Task: estimate the binary-encounter-Bethe (BEB) theory on Hartree-Fock orbitals with an ωB97M-V threshold result for gaseous Ru(allyl)I (name: (allyl)iodoruthenium) (remark: not checked against measurements; Hartree-Fock's electronic state may differ from DFT's).
Answer: total ionization cross section at an incident electron energy of 70 eV 17.5 Å², total ionization cross section at an incident electron energy of 100 eV 16.7 Å², total ionization cross section at an incident electron energy of 200 eV 13.0 Å², total ionization cross section at an incident electron energy of 500 eV 7.53 Å² and total ionization cross section at an incident electron energy of 1000 eV 4.55 Å²

Task: estimate the binary-encounter-Bethe (BEB) theory on Hartree-Fock orbitals with an ωB97M-V threshold result for gaseous RuF(CO)2 (name: dicarbonylfluororuthenium) (remark: not checked against measurements; Hartree-Fock's electronic state may differ from DFT's).
Answer: total ionization cross section at an incident electron energy of 70 eV 9.98 Å², total ionization cross section at an incident electron energy of 100 eV 10.4 Å², total ionization cross section at an incident electron energy of 200 eV 9.17 Å², total ionization cross section at an incident electron energy of 500 eV 5.86 Å² and total ionization cross section at an incident electron energy of 1000 eV 3.68 Å²

Task: estimate the binary-encounter-Bethe (BEB) theory on Hartree-Fock orbitals with an ωB97M-V threshold result for gaseous MoI2 (name: molybdenum diiodide) (remark: not checked against measurements; Hartree-Fock's electronic state may differ from DFT's).
Answer: total ionization cross section at an incident electron energy of 70 eV 15.2 Å², total ionization cross section at an incident electron energy of 100 eV 14.0 Å², total ionization cross section at an incident electron energy of 200 eV 10.4 Å², total ionization cross section at an incident electron energy of 500 eV 5.80 Å² and total ionization cross section at an incident electron energy of 1000 eV 3.45 Å²

Q: What does binary-encounter-Bethe (BEB) theory on Hartree-Fock orbitals with an ωB97M-V threshold give for gaseous Htriaz (name: 1,3-diisopropyltriazene) (remark: not checked against measurements)?
A: The total ionization cross section at an incident electron energy of 70 eV is 21.1 Å², the total ionization cross section at an incident electron energy of 100 eV is 20.8 Å², the total ionization cross section at an incident electron energy of 200 eV is 16.8 Å², the total ionization cross section at an incident electron energy of 500 eV is 9.94 Å² and the total ionization cross section at an incident electron energy of 1000 eV is 6.05 Å².

Q: What does binary-encounter-Bethe (BEB) theory on Hartree-Fock orbitals with an ωB97M-V threshold give for gaseous InMe2(GeH3) (name: (germyl)dimethylindium) (remark: not checked against measurements)?
A: The total ionization cross section at an incident electron energy of 70 eV is 14.9 Å², the total ionization cross section at an incident electron energy of 100 eV is 14.2 Å², the total ionization cross section at an incident electron energy of 200 eV is 11.1 Å², the total ionization cross section at an incident electron energy of 500 eV is 6.48 Å² and the total ionization cross section at an incident electron energy of 1000 eV is 3.94 Å².

Task: estimate the binary-encounter-Bethe (BEB) theory on Hartree-Fock orbitals with an ωB97M-V threshold result for gaseous FeBr(CO)2 (name: bromodicarbonyliron) (remark: not checked against measurements; Hartree-Fock's electronic state may differ from DFT's; a ground state's spin is unsure).
Answer: total ionization cross section at an incident electron energy of 70 eV 11.6 Å², total ionization cross section at an incident electron energy of 100 eV 11.6 Å², total ionization cross section at an incident electron energy of 200 eV 9.72 Å², total ionization cross section at an incident electron energy of 500 eV 6.06 Å² and total ionization cross section at an incident electron energy of 1000 eV 3.78 Å²

Q: What does binary-encounter-Bethe (BEB) theory on Hartree-Fock orbitals with an ωB97M-V threshold give for gaseous WCl5(AsH3) (name: (arsine)pentachlorotungsten) (remark: not checked against measurements; its ionization threshold is unsure; Hartree-Fock's electronic state may differ from DFT's)?
A: The total ionization cross section at an incident electron energy of 70 eV is 23.6 Å², the total ionization cross section at an incident electron energy of 100 eV is 22.7 Å², the total ionization cross section at an incident electron energy of 200 eV is 17.6 Å², the total ionization cross section at an incident electron energy of 500 eV is 10.2 Å² and the total ionization cross section at an incident electron energy of 1000 eV is 6.10 Å².

Q: What does binary-encounter-Bethe (BEB) theory on Hartree-Fock orbitals with an ωB97M-V threshold give for gaseous GeH3(SH) (name: (sulfanyl)germane) (remark: not checked against measurements)?
A: The total ionization cross section at an incident electron energy of 70 eV is 8.57 Å², the total ionization cross section at an incident electron energy of 100 eV is 7.95 Å², the total ionization cross section at an incident electron energy of 200 eV is 5.87 Å², the total ionization cross section at an incident electron energy of 500 eV is 3.25 Å² and the total ionization cross section at an incident electron energy of 1000 eV is 1.92 Å².

Q: What does binary-encounter-Bethe (BEB) theory on Hartree-Fock orbitals with an ωB97M-V threshold give for gaseous SiH(NSi2H6) (name: (disilylamido)hydridosilicon) (remark: not checked against measurements)?
A: The total ionization cross section at an incident electron energy of 70 eV is 13.6 Å², the total ionization cross section at an incident electron energy of 100 eV is 12.7 Å², the total ionization cross section at an incident electron energy of 200 eV is 9.55 Å², the total ionization cross section at an incident electron energy of 500 eV is 5.36 Å² and the total ionization cross section at an incident electron energy of 1000 eV is 3.18 Å².

Q: What does binary-encounter-Bethe (BEB) theory on Hartree-Fock orbitals with an ωB97M-V threshold give for gaseous Ge(OH)(hfac) (name: (hexafluoroacetylacetonato)(hydroxo)germanium) (remark: not checked against measurements)?
A: The total ionization cross section at an incident electron energy of 70 eV is 18.0 Å², the total ionization cross section at an incident electron energy of 100 eV is 19.1 Å², the total ionization cross section at an incident electron energy of 200 eV is 17.1 Å², the total ionization cross section at an incident electron energy of 500 eV is 11.1 Å² and the total ionization cross section at an incident electron energy of 1000 eV is 7.03 Å².

Task: estimate the binary-encounter-Bethe (BEB) theory on Hartree-Fock orbitals with an ωB97M-V threshold result for gaseous SiCl2(NH3) (name: amminedichlorosilicon) (remark: not checked against measurements).
Answer: total ionization cross section at an incident electron energy of 70 eV 12.8 Å², total ionization cross section at an incident electron energy of 100 eV 12.2 Å², total ionization cross section at an incident electron energy of 200 eV 9.29 Å², total ionization cross section at an incident electron energy of 500 eV 5.29 Å² and total ionization cross section at an incident electron energy of 1000 eV 3.17 Å²

Q: What does binary-encounter-Bethe (BEB) theory on Hartree-Fock orbitals with an ωB97M-V threshold give for gaseous Zn(NH2) (name: amidozinc) (remark: not checked against measurements)?
A: The total ionization cross section at an incident electron energy of 70 eV is 5.82 Å², the total ionization cross section at an incident electron energy of 100 eV is 5.72 Å², the total ionization cross section at an incident electron energy of 200 eV is 4.80 Å², the total ionization cross section at an incident electron energy of 500 eV is 3.10 Å² and the total ionization cross section at an incident electron energy of 1000 eV is 2.00 Å².

Q: What does binary-encounter-Bethe (BEB) theory on Hartree-Fock orbitals with an ωB97M-V threshold give for gaseous TiCl3(OPh) (name: trichloro(phenoxo)titanium) (remark: not checked against measurements; Hartree-Fock's electronic state may differ from DFT's)?
A: The total ionization cross section at an incident electron energy of 70 eV is 24.3 Å², the total ionization cross section at an incident electron energy of 100 eV is 23.9 Å², the total ionization cross section at an incident electron energy of 200 eV is 19.2 Å², the total ionization cross section at an incident electron energy of 500 eV is 11.3 Å² and the total ionization cross section at an incident electron energy of 1000 eV is 6.89 Å².

Q: What does binary-encounter-Bethe (BEB) theory on Hartree-Fock orbitals with an ωB97M-V threshold give for gaseous BMe (name: methylboron) (remark: not checked against measurements)?
A: The total ionization cross section at an incident electron energy of 70 eV is 5.24 Å², the total ionization cross section at an incident electron energy of 100 eV is 4.97 Å², the total ionization cross section at an incident electron energy of 200 eV is 3.80 Å², the total ionization cross section at an incident electron energy of 500 eV is 2.17 Å² and the total ionization cross section at an incident electron energy of 1000 eV is 1.30 Å².

Q: What does binary-encounter-Bethe (BEB) theory on Hartree-Fock orbitals with an ωB97M-V threshold give for gaseous AuMe3(PMe3) (name: trimethyl(trimethylphosphine)gold) (remark: not checked against measurements; Hartree-Fock's electronic state may differ from DFT's)?
A: The total ionization cross section at an incident electron energy of 70 eV is 26.8 Å², the total ionization cross section at an incident electron energy of 100 eV is 26.1 Å², the total ionization cross section at an incident electron energy of 200 eV is 20.7 Å², the total ionization cross section at an incident electron energy of 500 eV is 12.1 Å² and the total ionization cross section at an incident electron energy of 1000 eV is 7.36 Å².

Q: What does binary-encounter-Bethe (BEB) theory on Hartree-Fock orbitals with an ωB97M-V threshold give for gaseous SbFBr (name: bromofluoroantimony) (remark: not checked against measurements)?
A: The total ionization cross section at an incident electron energy of 70 eV is 8.77 Å², the total ionization cross section at an incident electron energy of 100 eV is 8.35 Å², the total ionization cross section at an incident electron energy of 200 eV is 6.47 Å², the total ionization cross section at an incident electron energy of 500 eV is 3.75 Å² and the total ionization cross section at an incident electron energy of 1000 eV is 2.26 Å².

Q: What does binary-encounter-Bethe (BEB) theory on Hartree-Fock orbitals with an ωB97M-V threshold give for gaseous InCl(OiPr) (name: chloro(isopropoxo)indium) (remark: not checked against measurements)?
A: The total ionization cross section at an incident electron energy of 70 eV is 16.0 Å², the total ionization cross section at an incident electron energy of 100 eV is 15.8 Å², the total ionization cross section at an incident electron energy of 200 eV is 12.9 Å², the total ionization cross section at an incident electron energy of 500 eV is 7.76 Å² and the total ionization cross section at an incident electron energy of 1000 eV is 4.77 Å².

Q: What does binary-encounter-Bethe (BEB) theory on Hartree-Fock orbitals with an ωB97M-V threshold give for gaseous Mo(OAc)3 (name: tris(acetato)molybdenum) (remark: not checked against measurements; Hartree-Fock's electronic state may differ from DFT's)?
A: The total ionization cross section at an incident electron energy of 70 eV is 23.4 Å², the total ionization cross section at an incident electron energy of 100 eV is 23.9 Å², the total ionization cross section at an incident electron energy of 200 eV is 20.4 Å², the total ionization cross section at an incident electron energy of 500 eV is 12.7 Å² and the total ionization cross section at an incident electron energy of 1000 eV is 7.85 Å².

Task: estimate the binary-encounter-Bethe (BEB) theory on Hartree-Fock orbitals with an ωB97M-V threshold result for gaseous Se(OMe)2 (name: dimethoxoselenium) (remark: not checked against measurements).
Answer: total ionization cross section at an incident electron energy of 70 eV 12.0 Å², total ionization cross section at an incident electron energy of 100 eV 11.9 Å², total ionization cross section at an incident electron energy of 200 eV 9.66 Å², total ionization cross section at an incident electron energy of 500 eV 5.77 Å² and total ionization cross section at an incident electron energy of 1000 eV 3.52 Å²

Task: estimate the binary-encounter-Bethe (BEB) theory on Hartree-Fock orbitals with an ωB97M-V threshold result for gaseous SrCp2 (name: bis(cyclopentadienyl)strontium) (remark: not checked against measurements).
Answer: total ionization cross section at an incident electron energy of 70 eV 25.6 Å², total ionization cross section at an incident electron energy of 100 eV 24.5 Å², total ionization cross section at an incident electron energy of 200 eV 19.0 Å², total ionization cross section at an incident electron energy of 500 eV 10.9 Å² and total ionization cross section at an incident electron energy of 1000 eV 6.59 Å²

Task: estimate the binary-encounter-Bethe (BEB) theory on Hartree-Fock orbitals with an ωB97M-V threshold result for gaseous InCl2(NMe2) (name: dichloro(dimethylamido)indium) (remark: not checked against measurements).
Answer: total ionization cross section at an incident electron energy of 70 eV 17.1 Å², total ionization cross section at an incident electron energy of 100 eV 16.8 Å², total ionization cross section at an incident electron energy of 200 eV 13.5 Å², total ionization cross section at an incident electron energy of 500 eV 8.06 Å² and total ionization cross section at an incident electron energy of 1000 eV 4.93 Å²

Q: What does binary-encounter-Bethe (BEB) theory on Hartree-Fock orbitals with an ωB97M-V threshold give for gaseous Pt(OAc)2 (name: bis(acetato)platinum) (remark: not checked against measurements; Hartree-Fock's electronic state may differ from DFT's)?
A: The total ionization cross section at an incident electron energy of 70 eV is 18.4 Å², the total ionization cross section at an incident electron energy of 100 eV is 18.8 Å², the total ionization cross section at an incident electron energy of 200 eV is 15.9 Å², the total ionization cross section at an incident electron energy of 500 eV is 9.87 Å² and the total ionization cross section at an incident electron energy of 1000 eV is 6.12 Å².

Q: What does binary-encounter-Bethe (BEB) theory on Hartree-Fock orbitals with an ωB97M-V threshold give for gaseous Ir(SiH3)(CO)2 (name: dicarbonyl(silyl)iridium) (remark: not checked against measurements; Hartree-Fock's electronic state may differ from DFT's)?
A: The total ionization cross section at an incident electron energy of 70 eV is 15.4 Å², the total ionization cross section at an incident electron energy of 100 eV is 15.1 Å², the total ionization cross section at an incident electron energy of 200 eV is 12.3 Å², the total ionization cross section at an incident electron energy of 500 eV is 7.36 Å² and the total ionization cross section at an incident electron energy of 1000 eV is 4.50 Å².

Task: estimate the binary-encounter-Bethe (BEB) theory on Hartree-Fock orbitals with an ωB97M-V threshold result for gaseous PtI4 (name: platinum tetraiodide) (remark: not checked against measurements; its ionization threshold is unsure; Hartree-Fock's electronic state may differ from DFT's).
Answer: total ionization cross section at an incident electron energy of 70 eV 24.6 Å², total ionization cross section at an incident electron energy of 100 eV 22.8 Å², total ionization cross section at an incident electron energy of 200 eV 17.0 Å², total ionization cross section at an incident electron energy of 500 eV 9.52 Å² and total ionization cross section at an incident electron energy of 1000 eV 5.67 Å²

Task: estimate the binary-encounter-Bethe (BEB) theory on Hartree-Fock orbitals with an ωB97M-V threshold result for gaseous Ir(hfac)(CO) (name: carbonyl(hexafluoroacetylacetonato)iridium) (remark: not checked against measurements; Hartree-Fock's electronic state may differ from DFT's).
Answer: total ionization cross section at an incident electron energy of 70 eV 21.8 Å², total ionization cross section at an incident electron energy of 100 eV 22.9 Å², total ionization cross section at an incident electron energy of 200 eV 20.4 Å², total ionization cross section at an incident electron energy of 500 eV 13.2 Å² and total ionization cross section at an incident electron energy of 1000 eV 8.31 Å²

Task: estimate the binary-encounter-Bethe (BEB) theory on Hartree-Fock orbitals with an ωB97M-V threshold result for gaseous LaCl2(SH) (name: dichloro(sulfanyl)lanthanum) (remark: not checked against measurements; Hartree-Fock's electronic state may differ from DFT's).
Answer: total ionization cross section at an incident electron energy of 70 eV 15.2 Å², total ionization cross section at an incident electron energy of 100 eV 14.4 Å², total ionization cross section at an incident electron energy of 200 eV 11.0 Å², total ionization cross section at an incident electron energy of 500 eV 6.22 Å² and total ionization cross section at an incident electron energy of 1000 eV 3.71 Å²

Task: estimate the binary-encounter-Bethe (BEB) theory on Hartree-Fock orbitals with an ωB97M-V threshold result for gaseous Fe(PF3)3 (name: tris(trifluorophosphine)iron) (remark: not checked against measurements; Hartree-Fock's electronic state may differ from DFT's).
Answer: total ionization cross section at an incident electron energy of 70 eV 16.0 Å², total ionization cross section at an incident electron energy of 100 eV 17.3 Å², total ionization cross section at an incident electron energy of 200 eV 16.2 Å², total ionization cross section at an incident electron energy of 500 eV 10.9 Å² and total ionization cross section at an incident electron energy of 1000 eV 6.97 Å²

Q: What does binary-encounter-Bethe (BEB) theory on Hartree-Fock orbitals with an ωB97M-V threshold give for gaseous Hacac (name: acetylacetone (enol)) (remark: not checked against measurements)?
A: The total ionization cross section at an incident electron energy of 70 eV is 13.5 Å², the total ionization cross section at an incident electron energy of 100 eV is 13.6 Å², the total ionization cross section at an incident electron energy of 200 eV is 11.2 Å², the total ionization cross section at an incident electron energy of 500 eV is 6.80 Å² and the total ionization cross section at an incident electron energy of 1000 eV is 4.18 Å².

Q: What does binary-encounter-Bethe (BEB) theory on Hartree-Fock orbitals with an ωB97M-V threshold give for gaseous ZnH(SH) (name: hydrido(sulfanyl)zinc) (remark: not checked against measurements)?
A: The total ionization cross section at an incident electron energy of 70 eV is 7.33 Å², the total ionization cross section at an incident electron energy of 100 eV is 7.00 Å², the total ionization cross section at an incident electron energy of 200 eV is 5.58 Å², the total ionization cross section at an incident electron energy of 500 eV is 3.45 Å² and the total ionization cross section at an incident electron energy of 1000 eV is 2.18 Å².

Q: What does binary-encounter-Bethe (BEB) theory on Hartree-Fock orbitals with an ωB97M-V threshold give for gaseous SiH(OEt) (name: ethoxohydridosilicon) (remark: not checked against measurements)?
A: The total ionization cross section at an incident electron energy of 70 eV is 10.4 Å², the total ionization cross section at an incident electron energy of 100 eV is 10.0 Å², the total ionization cross section at an incident electron energy of 200 eV is 7.92 Å², the total ionization cross section at an incident electron energy of 500 eV is 4.63 Å² and the total ionization cross section at an incident electron energy of 1000 eV is 2.80 Å².

Q: What does binary-encounter-Bethe (BEB) theory on Hartree-Fock orbitals with an ωB97M-V threshold give for gaseous IrClBr2 (name: dibromochloroiridium) (remark: not checked against measurements; Hartree-Fock's electronic state may differ from DFT's)?
A: The total ionization cross section at an incident electron energy of 70 eV is 15.0 Å², the total ionization cross section at an incident electron energy of 100 eV is 14.4 Å², the total ionization cross section at an incident electron energy of 200 eV is 11.3 Å², the total ionization cross section at an incident electron energy of 500 eV is 6.56 Å² and the total ionization cross section at an incident electron energy of 1000 eV is 3.96 Å².

Q: What does binary-encounter-Bethe (BEB) theory on Hartree-Fock orbitals with an ωB97M-V threshold give for gaseous SiMe3(nPr) (name: trimethyl(propyl)silane) (remark: not checked against measurements)?
A: The total ionization cross section at an incident electron energy of 70 eV is 20.1 Å², the total ionization cross section at an incident electron energy of 100 eV is 19.4 Å², the total ionization cross section at an incident electron energy of 200 eV is 15.2 Å², the total ionization cross section at an incident electron energy of 500 eV is 8.78 Å² and the total ionization cross section at an incident electron energy of 1000 eV is 5.29 Å².